At the r2SCANh level, RbTaOCl4 (space group P4) shows an energy of formation of -2.1 eV per atom.
At the DFT (r2SCAN) level, NaLiMg2Cl6 (space group R3) shows an energy of formation of -2.1 eV per atom.
According to DFT (r2SCAN), Hf3Zr3N (space group R3) has a net moment of 0.0 μB per atom.
At the DFT (r2SCAN) level, Ni2Po2Cl (space group R-3m) shows a phonon-limited resistivity at 300 K along the best direction of 17.53 μΩ cm, a ratio of the highest to the lowest resistivity by direction of 15.83, a phonon-limited resistivity at 77 K by Ziman's formula in r2SCAN of 5.05 μΩ cm, a rise of the phonon-limited resistivity with temperature at 300 K in r2SCAN of 0.35 % per K, a Drude lifetime of the electrons at 300 K in r2SCAN of 15.4 fs and a plasma energy in r2SCAN of 3.53 eV.
At the DFT (PBEsol) level, LiBH3 (space group C2/m) (window: 1500 3000) shows a strongest Raman line between 1500 and 3000 cm⁻¹ of 2262 cm⁻¹, a scattering efficiency of the strongest Raman line between 1500 and 3000 cm⁻¹ of 763.6 10⁻⁹ per cm and steradian, a scattering efficiency of all the Raman lines between 1500 and 3000 cm⁻¹, longitudinal ones aside of 1041.3 10⁻⁹ per cm and steradian, a share of the strongest Raman line between 1500 and 3000 cm⁻¹ in the spectrum's area of 56 % and a highest vibration at Γ, without the longitudinal shift of 2303 cm⁻¹.
At the r2SCAN+rVV10 level, K2NaPO4 (space group I-4) shows a density of 2.69 g/cm³, an energy above competing phases of 32 meV/atom and a cohesive energy of 4.63 eV/atom.
At the r2SCAN+rVV10 level, K2Sc2Se3S (space group P2_1/m) shows a volume of 25 Å³ per atom.
According to DFT (r2SCAN), HfZr2Ti (space group P-6m2) has a density of 7.81 g/cm³, an energy above competing phases of 84 meV/atom, a cohesive energy of 5.55 eV/atom and a states at Fermi level of 0.74 per eV per atom.
According to DFT (r2SCAN), Y2O2(SO4) (space group C2/c) has an electronic permittivity of 3.51, a lowest optical vibration at Γ of 94 cm⁻¹ and a highest vibration at Γ, with the longitudinal shift of 1240 cm⁻¹.
At the DFT (r2SCAN) level, RbIr4Si3 (space group P4/mmm) shows a resistivity at 300 K of 12 μΩ cm.
According to r2SCAN, from the Fermi surface, AgPbO2 (space group R-3m) has a mean plasma frequency of 4.02 eV.
According to DFT (r2SCAN), HgZn3 (space group P-6m2) has a net moment of 0.0 μB per atom.
At the PBEsol, at 300 K with vibrations level, Ti5Si3N (space group P6_3/mcm) shows a volume at 300 K with vibrations by PBEsol of 13.46 Å³ per atom.
At the r2SCAN+rVV10 level, KBaGe3Te (space group Cmcm) shows a density of 4.57 g/cm³, an energy above competing phases of 151 meV/atom, a cohesive energy of 3.64 eV/atom and a states at Fermi level of 0.22 per eV per atom.
According to DFT (r2SCAN), BeAlWN3 (space group P3m1) (remark: or more) has an electron mass in the heaviest direction of 50 mₑ.
According to DFT (r2SCAN), Ba2Mg2WSb2O12 (space group P312) has a density of 5.39 g/cm³, an energy above competing phases of 78 meV/atom and a cohesive energy of 5.32 eV/atom.